{"formula": "AlInMoO6", "sg": "P42nm", "case": "at 300 K", "xc": "DFT-r2SCAN", "50% quantile of the κL-weighted phonon frequency distribution for a 100 nm grain size [1/cm]": 102, "90% quantile of the κL-weighted phonon frequency distribution for a 100 nm grain size [1/cm]": 242}
{"formula": "CuScS2", "sg": "C2/m", "case": "at 300 K", "xc": "DFT-r2SCAN", "50% quantile of the κL-weighted phonon frequency distribution for a 100 nm grain size [1/cm]": 61, "90% quantile of the κL-weighted phonon frequency distribution for a 100 nm grain size [1/cm]": 165}
{"formula": "3R-MoSSe", "sg": "R3m", "case": "at 600 K", "xc": "r²SCAN+rVV10", "50% quantile of the κL-weighted phonon frequency distribution for a 100 nm grain size [1/cm]": 98, "90% quantile of the κL-weighted phonon frequency distribution for a 100 nm grain size [1/cm]": 156}
{"formula": "CuCo2O4", "sg": "Imma", "case": "at 300 K", "xc": "r²SCAN+U", "50% quantile of the κL-weighted phonon frequency distribution for a 100 nm grain size [1/cm]": 120, "90% quantile of the κL-weighted phonon frequency distribution for a 100 nm grain size [1/cm]": 285}